- BaSrSi (F-43m): HSE06 computed smallest direct gap 0.597 eV